compound, case, theory, remark, result
"clean Si0.75Ge0.25(001)-(2×1) surface, pseudomorphically strained to Si (−1.0% strain)", "reaction GeH4(g) → GeH3* + H* (dissociative adsorption) at the two atoms of one dimer (bare Si and bare Si), 2.36 nm² cell", r2SCAN+rVV10, one random arrangement of the alloy, length of the new Ge-Si bond in the product 2.37 Å; length of the new H-Si bond in the product 1.49 Å
Si(111) with hydrogen termination, "reaction GeH2(g) + H* → GeH3* (insertion in a surface bond) at a surface Si atom, 1.15 nm² cell", r2SCAN+rVV10, -, length of the new Ge-Si bond in the product 2.38 Å; length of the new Ge-H bond in the product 1.53 Å
hydrogen-terminated Si(001)-2×1 surface with one carbon atom just beneath the reaction site, "reaction Ge2H6(g) + H* → GeH3* + GeH4(g) (exchange with a surface group; the molecule's Ge atom gives one of its own H atoms to the leaving group, and takes the surface's) at a surface Si atom, 2.36 nm² cell", r2SCAN+rVV10, -, length of the new Ge-Si bond in the product 2.38 Å; length of the new Ge-H bond in the product 1.53 Å
otherwise H-covered Si(001) with a (2×1) reconstruction, "reaction GeCl4(g) → GeCl3* + Cl* (dissociative adsorption; GeCl3 goes to the Si atom and Cl to the Ge atom) at neighbouring atoms of two dimers in one row (bare Si and bare Ge), 2.36 nm² cell", r2SCAN+rVV10, -, length of the new Ge-Si bond in the product 2.40 Å; length of the new Cl-Ge bond in the product 2.18 Å